Relaxed structures from a DFT study of the reaction Si3H8* → SiH3SiH2SiH2* + H* on Si-terminated tetragonal WSi2(112) precovered with 8.0 Cl per nm²

They can include metastable forms and reference structures, such as a clean host or a free molecule. Learned potentials proposed many of the starting structures, and made any amorphous part.

A slab (Cl10Si60W24), relaxed in rev-vdW-DF2 with the first 48 atoms held:
94
Lattice="12.8777 0 0 -3.2607 9.6582 0 0 0 27.5" pbc="T T F"
Si 3.079 3.092 6
Si 9.518 3.092 6
Si -0.154 6.311 6
Si 6.285 6.311 6
Si 3.051 9.531 6
Si 9.49 9.531 6
Si 5.51 2.3 6.67
Si 11.949 2.3 6.67
Si 2.276 5.519 6.67
Si 8.715 5.519 6.67
Si -0.957 8.739 6.67
Si 5.482 8.739 6.67
W 1.479 1.485 7.322
W 7.918 1.485 7.322
W 4.685 4.705 7.322
W 11.124 4.705 7.322
W 1.451 7.924 7.322
W 7.89 7.924 7.322
Si 3.887 0.671 7.973
Si 10.326 0.671 7.973
Si 0.654 3.89 7.973
Si 7.093 3.89 7.973
Si 3.86 7.109 7.973
Si 10.299 7.109 7.973
Si 3.085 3.098 8.643
Si 9.524 3.098 8.643
Si -0.148 6.317 8.643
Si 6.29 6.317 8.643
Si 3.057 9.537 8.643
Si 9.496 9.537 8.643
W 5.493 2.283 9.294
W 11.932 2.283 9.294
W 2.26 5.503 9.294
W 8.699 5.503 9.294
W -0.973 8.722 9.294
W 5.465 8.722 9.294
Si 1.462 1.468 9.946
Si 7.901 1.468 9.946
Si 4.668 4.688 9.946
Si 11.107 4.688 9.946
Si 1.435 7.907 9.946
Si 7.874 7.907 9.946
Si 3.893 0.676 10.616
Si 10.332 0.676 10.616
Si 0.66 3.896 10.616
Si 7.099 3.896 10.616
Si 3.866 7.115 10.616
Si 10.304 7.115 10.616
W 3.069 3.088 11.236
W 9.505 3.097 11.243
W 6.294 6.302 11.238
W -0.147 6.307 11.255
W 3.046 9.537 11.263
W 9.494 9.531 11.274
Si 2.277 5.521 11.87
Si 8.701 5.529 11.877
Si -0.944 8.751 11.883
Si 5.494 2.282 12.017
Si 11.947 2.289 12.013
Si 5.49 8.71 12.009
Si 1.48 1.504 12.73
Si 7.89 1.528 12.69
Si 4.678 4.677 12.721
Si 11.096 4.663 12.769
Si 1.449 7.896 12.796
Si 7.854 7.914 12.831
W 3.845 7.093 13.11
W 10.322 7.114 13.123
W 3.917 0.67 13.212
W 10.331 0.72 13.179
W 0.7 3.956 13.175
W 7.118 3.958 13.173
Si 3.069 3.072 13.812
Si -0.193 6.263 13.818
Si 9.618 9.431 13.823
Si 9.487 3.077 13.854
Si 6.164 6.303 13.858
Si 3.126 9.465 13.88
Si 2.432 5.497 14.476
Si 8.843 5.501 14.473
Si -0.748 8.611 14.52
Si 8.651 0.153 15.015
Si 11.655 1.295 15.152
Cl 6.032 3.251 15.415
Si 4.6 1.439 15.475
Cl -0.118 3.167 15.465
Cl 5.494 8.237 16.42
Cl 8.573 1.732 16.451
Cl 2.281 5.659 16.544
Cl 8.798 5.552 16.556
Cl -0.991 8.421 16.583
Cl 3.184 2.334 16.763
Cl 5.552 0.217 16.887
Cl 11.767 0.606 17.085
